Calculated properties

Formula & Space group & Case & Theory & Remark & Substitution energy [eV] \\
\hline
InAlNSb & #160 & Si replacing N (Si_N), substituted fraction x = 1/7 & MACE-MPA-0 (machine-learned potential) & - & 0.72 \\
3C-carborundum & #216 & N replacing C (N_C), substituted fraction x = 1/16 & MACE-MPA-0+D3(BJ) (machine-learned potential) & - & -1.27 \\
Bi4I3Br & Cm & Si substituting for Bi (site 3 of 4), 1 in 12 & SevenNet-0 (machine-learned potential) & doubtful: it includes the strain energy of another functional's geometry & 1.30 \\
ordered Mg0.4Zn0.6Te & #8 & In replacing Zn (In_Zn) (site 3 of 3), substituted fraction x = 1/9 & PBE & doubtful: it includes the strain energy of another functional's geometry & 0.87 \\
ordered Ga0.5Al0.5As & #1 & Si replacing As (Si_As) (site 4 of 4), substituted fraction x = 1/16 & PET-MAD-S 1.6 (machine-learned potential) & - & 1.63 \\
α-cristobalite germanium(IV) oxide & - & Bi replacing Ge (Bi_Ge), substituted fraction x = 1/8 & r2SCAN & doubtful: it includes the strain energy of another functional's geometry & 3.46 \\
gold sesquioxide (Au2O3) & #43 & F replacing O (F_O) (2-fold site), substituted fraction x = 1/18 & SevenNet-0 (machine-learned potential) & - & -1.34 \\
KInTe2 & #140 & Cd replacing In (Cd_In), substituted fraction x = 1/8 & PET-OMat-S (machine-learned potential) & - & 0.43 \\
rock-salt ScN & Fm-3m & S substituting for N, 1 in 16 & MACE-MPA-0 (machine-learned potential) & - & 0.78 \\
NbSiC2 & #186 & Al replacing Si (Al_Si), substituted fraction x = 1/8 & PBE & doubtful: it includes the strain energy of another functional's geometry & -0.24 \\
In2GaSb3 & #8 & As replacing Sb (As_Sb) (next to 2 Ga and 2 In), substituted fraction x = 1/15 & PBEsol & - & -0.12 \\
HfNb2CN2 & #164 & Zr replacing Hf (Zr_Hf), substituted fraction x = 1/4 & optB86b-vdW & doubtful: it includes the strain energy of another functional's geometry & 0.05 \\
KAu4Sn2 & #140 & La replacing K (La_K), substituted fraction x = 1/4 & PET-OMAD-S (machine-learned potential) & - & -1.19 \\
silver tetrathioarsenate (Ag3AsS4) & #215 & Bi replacing As (Bi_As), substituted fraction x = 1/4 & LDA & doubtful: it includes the strain energy of another functional's geometry & 0.23 \\
dicesium tin hexaiodide double perovskite & - & In replacing Sn (In_Sn), substituted fraction x = 1/4 & PBEsol & - & 0.27 \\
ordered YSc0.5Ga0.5N2 & #160 & Sn replacing Ga (Sn_Ga), substituted fraction x = 1/4 & PET-OMat-S (machine-learned potential) & - & 0.63 \\
fcc cobalt metal & - & substitutional Cr (Cr_Co), substituted fraction x = 1/27 & MACE-MPA-0 (machine-learned potential) & - & 0.48 \\
Ta6AuAg & #200 & Cu replacing Ag (Cu_Ag), substituted fraction x = 1/4 & PBE & doubtful: it includes the strain energy of another functional's geometry & -0.70 \\
YScAuGa & P-43m & Ti substituting for Y, 1 in 8 & PET-OMAD-S (machine-learned potential) & - & 0.82 \\
ordered MoS0.5Se0.5Te & #156 & Bi replacing Mo (Bi_Mo) (next to 6 Te), substituted fraction x = 1/8 & MACE-MPA-0 (machine-learned potential) & doubtful: it includes the strain energy of another functional's geometry & 3.43 \\
AlB2-type yttrium diboride & - & Sc replacing Y (Sc_Y), substituted fraction x = 1/8 & PET-MAD-S 1.6 (machine-learned potential) & - & -0.59 \\
Sn3ZnO4 & Pmm2 & Cl substituting for O (next to 2 Zn), 1 in 16 & PBE+D3(BJ) & - & 1.76 \\
In4GaP4As & Cm & Se substituting for P (site 1 of 4), 1 in 12 & PBE & doubtful & -0.07 \\
β-gallium monosulfide & #194 & Pb replacing Ga (Pb_Ga), +1% biaxial strain in the (0001) plane, 1/16 doping & PBE+D3(BJ) & - & 2.11 \\
RbAu & Pm-3m & Hg substituting for Au, 1 in 16 & RPBE+D3 & doubtful: it includes the strain energy of another functional's geometry & -0.26 \\
Ba2CuHgS4 & #123 & P replacing S (P_S) (5-fold site), substituted fraction x = 1/16 & r2SCAN & - & 2.35 \\
Zr2CSn MAX phase & - & B replacing C (B_C), substituted fraction x = 1/8 & SevenNet-l3i5 (machine-learned potential) & - & 0.80 \\
ZrTaC2 & #123 & Mo replacing Ta (Mo_Ta), -1.6% biaxial strain in the (001) plane, 1/8 doping & LDA & doubtful: it includes the strain energy of another functional's geometry & 1.60 \\
ZrAg5Sn2 & #25 & Bi replacing Sn (Bi_Sn) (site 1 of 2), substituted fraction x = 1/8 & LDA & doubtful: it includes the strain energy of another functional's geometry & 0.77 \\
ordered W0.5Mo0.5S2 & #187 & vanadium replacing W, substituted fraction x = 1/4 & PBE & doubtful: it includes the strain energy of another functional's geometry & -0.08 \\
Ag2SiTeO6 & R3 & Bi substituting for Si, 1 in 4 & r2SCAN & doubtful: it includes the strain energy of another functional's geometry & 6.69 \\
K2NaCl3 & #164 & Ba replacing K (Ba_K), substituted fraction x = 1/8 & SevenNet-l3i5+D3(BJ) (machine-learned potential) & - & -1.54 \\